Computed values

ZnIn3AsTe4 (space group P1) was studied in r2SCAN+rVV10 and r2SCAN, where its Froehlich coupling parameter of the electron polaron equals 0.206, its polaron binding energy E_pol (electron) equals 4.4 meV, its electron polaron mass equals 0.10 m_e, its αh equals 0.424, its Eb (hole polaron) equals 9.0 meV and its mean longitudinal optical phonon energy equals 21 meV.